DFT results

DD-PBE0 on HSE06 geometries predicts that C on N's site next to Zr on Al's site in wurtzite AlN (P63mc) (charge -1, spin 1/2, about Cs symmetry, nucleus: Al with 4 N at 1.87 to 1.93 Å, 2.91 Å from the atom with the most spin, mean of 2 alike) (remark: the isotropic part lacks core polarization) has an isotropic hyperfine parameter a for ²⁷Al of -2.13 MHz and a b(²⁷Al) = (A∥ − A_iso)/2 of 2.36 MHz.
DD-PBE0 on HSE06 geometries gives a complex of substitutional fluorine on the oxygen site and substitutional carbon on the oxygen site in α-Al2O3 (R-3c) (charge 0, spin 1/2, about C1 symmetry, nucleus: Al with 4 O at 1.79 to 1.98 Å and 1 C at 1.93 Å, 1.93 Å from the atom with the most spin) (remark: the isotropic part lacks core polarization) an isotropic hyperfine parameter a for ²⁷Al of 36.2 MHz and a b(²⁷Al) = (A∥ − A_iso)/2 of 4.96 MHz.